Calculated properties

According to BEEF-vdW on rev-vdW-DF2 geometries, an ordered monolayer of the phosphonic acid C18H39O3P (R-PO(OH)2 → RPO3* + H2, R = octadecyl) on bare (111)-oriented nickel surface (4.81 molecules per nm², 1 per cell) (remark: not checked against measurements; uncertain by about 0.2 μB) has a m_spin(coated FM slab) − m_spin(uncoated FM slab) of 0.7 μB per molecule.